Computed values

Q: What does DFT-LDA give for TiAg3 [Fm-3m]?
A: The atomic volume is 15.9 Å^3/atom.

Q: What does LAK give for Mg6Te5Se [C2/m]?
A: The atomic volume is 26.0 Å^3/atom.

Q: What does r2SCAN+SOC give for Mo3CAs [Cmcm]?
A: The atomic volume is 13.6 Å^3/atom.

Task: estimate the DFT (PBEsol) result for cubic Cs2AgBiBr6 (under 3 GPa).
Answer: atomic volume 32.1 Å^3/atom

Q: What does MACE-MPA-0 (machine-learned potential) give for Ta5RuGe2 [P-4m2]?
A: The atomic volume is 16.2 Å^3/atom.

Q: What does r2SCAN meta-GGA give for V6O [P-31m]?
A: The atomic volume is 12.4 Å^3/atom.

Q: What does PET-OMat-S (machine-learned potential) give for CsCdCoH6 [P312] (at 3 GPa)?
A: The atomic volume is 12.8 Å^3/atom.

Task: estimate the BEEF-vdW result for ordered ZrW0.5Mo0.5 [P4mm].
Answer: atomic volume 19.2 Å^3/atom

Q: What does r2SCAN meta-GGA give for CrPS2 [C2/m]?
A: The atomic volume is 18.4 Å^3/atom.

Task: estimate the PET-OMAD-S+D3(BJ) (machine-learned potential) result for AlSCl [R3m] (+1.6% uniaxial strain along [11-20]).
Answer: atomic volume 22.1 Å^3/atom

Q: What does MACE-MPA-0 (machine-learned potential) give for YWAs3 [P2_1/m]?
A: The atomic volume is 30.1 Å^3/atom.

Q: What does r2SCAN meta-GGA give for B2 PtAl [Pm-3m]?
A: The atomic volume is 14.4 Å^3/atom.